Simulation summary

HSE06 ΔSCF on r2SCAN+rVV10 geometries predicts that a surface Zr atom (bonded to 6 O, and to N of the adsorbate; 1.5 Å below the adsorbate-free surface's top heavy atom; one of 2 alike) beside intact adsorbed ZrCp(NMe2)3 on hydroxylated monoclinic ZrO2 (-111) facet with 4.5 μ-OH groups per nm² (coverage = 0.75/nm2) (remark: its lab check passed, but had no case like this; partly dissociated, with a bond stretched by over 18%; a bond of the surface opens; less sure for a transition metal in a compound) has a core-level Zr 3d5/2 binding-energy shift (relative to the substrate's own line) of -0.02 eV.